Task: estimate the kinetic Monte Carlo on BEEF-vdW (VASP) result for the O adlayer formed by exposing a monolayer of Pt on Ru(0001) to 100 langmuir of O2 at 300 K.
Answer: θO 0.00 ML

Task: estimate the kinetic Monte Carlo on BEEF-vdW (VASP) result for oxygen on Co(0001), after 3 L of O2 at 300 K.
Answer: θO 0.33 ML

Task: estimate the kinetic Monte Carlo on r2SCAN (VASP) result for the tantalum (110) surface with adsorbed O from an O2 exposure of 13.7 × 10⁻⁶ Torr·s at 350 K.
Answer: θO 0.31 ML

Q: What does kinetic Monte Carlo on the mean of r2SCAN and BEEF-vdW give for the zirconium (0001) surface with adsorbed O from an O2 exposure of 100 × 10⁻⁶ Torr·s at 250 K (remark: a bulk oxide is more stable)?
A: The θO is 1 ML.